First-principles data

1. bare Cu(111) vs. a-SiO2 (4.1 OH/nm²), initial uptake of (cyclopentadienyl)trimethoxohafnium after the inhibitor bis(dimethylamino)dimethylsilane (100 Pa; a layer with a one-molecule gap in each cell wherever it stays), precursor at 10 Pa: transition-state theory on rev-vdW-DF2//r2SCAN+rVV10 (no better than guessing on published processes) (remark: this method missed its lab check on sticking probabilities; first steps on ideal surfaces, not a film's selectivity; one patch of a glass that a learned potential made; the limits are for a further step that takes 1 s or no time; the slab has a lower form; this approach missed its lab check on selectivity; uptake on SiO2 is rough) lower limit of log10 of the uptake rate on Cu(111) over that on SiO2 (150 °C) -3.0, lower limit of log10 of the uptake rate on Cu(111) over that on SiO2 (250 °C) -4.3, upper limit of log10 of the uptake rate on Cu(111) over that on SiO2 (150 °C) -1.8, upper limit of log10 of the uptake rate on Cu(111) over that on SiO2 (250 °C) -1.2